DFT results

Formula; Symmetry; System; Theory; Remark; ⁶⁹Ga isotropic hyperfine coupling [MHz]; Dipolar hyperfine coupling T(⁶⁹Ga) (A∥ = A_iso + 2T) [MHz]
β-gallium sesquioxide; -; Os at the Ga position, charge +1, spin 1, on the Ga site with 6 O at a mean 2.00 Å, about Cs symmetry, nucleus: Ga with 6 O at 1.91 to 2.16 Å, 3.14 Å from the atom with the most spin, mean of 2 alike; PBEsol on HSE06 geometries; the isotropic part lacks core polarization; 62.8; 1.66
wurtzite GaN; P63mc; Cd on Ga's site next to Fe on Ga's site, charge 0, spin 2, about C1 symmetry, nucleus: Ga with 4 N at 1.93 to 1.98 Å, 3.18 Å from the atom with the most spin; r²SCAN on HSE06 geometries; "the isotropic part lacks core polarization; in a test radical the isotropic part was over 25% off the all-electron value"; 13.8; 1.57